Computed values

- orthorhombic Mo7N4W in Pmm2, point defect W_{Mo}⁰ (site 7 of 7), 24-atom supercell, referenced to the pure elements: DFT-LDA (remark: doubtful: it includes the strain energy of another functional's geometry) formation energy E_f 0.33 eV
- AgCuS6 in P-1, neutral Ag-on-Cu antisite, 32-atom cell, from the pure elements: optPBE-vdW (remark: doubtful: it includes the strain energy of another functional's geometry) formation energy E_f 0.52 eV